Simulation summary

Formula, Space group, System, Method, Remark, Result
LiRhSbSc, No. 216, -, BLYP, -, harmonic mean of the directional hole effective masses 0.335 m₀; VRH shear modulus G 41.09 GPa; Hill Young's modulus EH 108.5 GPa; C11 132.2 GPa; C12 84.50 GPa
BiCaLi, No. 129, -, WC, -, harmonic mean of the directional hole effective masses 0.170 m₀
orthorhombic perovskite KNbO3, -, external pressure of 5 GPa, DFT-PBEsol, doubtful, harmonic mean of the directional hole effective masses 1.431 m₀
Pb2Zn2Se3Te, C2, -, MN15-L, doubtful, harmonic mean of the directional hole effective masses 0.664 m₀